First-principles data

With r²SCAN with semicore states, we obtain for a Zn atom (bonded to 4 O at 1.93 to 2.14 Å) in amorphous In-Ga-Zn oxide (In:Ga:Zn = 1:1:4) (defect-free, quenched sample 1) (remark: such values missed their lab check; a learned potential made the glass) a ⁶⁷Zn NQCC (C_Q) of 34.6 MHz. With r²SCAN with semicore states, we obtain for a Zn atom (bonded to 4 O at 1.91 to 2.06 Å) in a-InGaZnO₄ (low density, 5.53 g/cc) (pristine structure from quench run 4) (remark: such values missed their lab check; a learned potential made the glass) a ⁶⁷Zn NQCC (C_Q) of -9.1 MHz. Calculations on a Zn atom (bonded to 3 O and 1 H; to 4 O without the defect; 1.79 Å from the defect) at an O vacancy holding two H (charge +2; as one H on metal and a hydroxyl; the missing O was bonded to 2 Ga and 1 Zn; nearest metals Ga at 1.4 Å, Zn at 1.9 Å, Ga at 2.3 Å, Zn at 3.6 Å and Zn at 3.6 Å) in amorphous oxide of Ga and Zn in the atomic ratio 1:5 with LAK on r²SCAN geometries (remark: such values missed their lab check; a learned potential made the glass; includes a lasting rearrangement of the glass) yield a ⁶⁷Zn NQCC (C_Q) of -27.2 MHz. Calculations on a Zn atom (bonded to 4 O; 2.40 Å from the defect) at interstitial H (charge -1; as H on metal; nearest metals Ga at 1.7 Å, Zn at 2.0 Å, Zn at 2.4 Å, Zn at 2.8 Å and Zn at 3.2 Å) in amorphous multicomponent oxide with In, Ga and Zn cations in a mole ratio of 2:1:3 with HSE06 on r²SCAN geometries (remark: such values missed their lab check; a learned potential made the glass; usually not the lowest form at this charge) yield a ⁶⁷Zn NQCC (C_Q) of -14.9 MHz.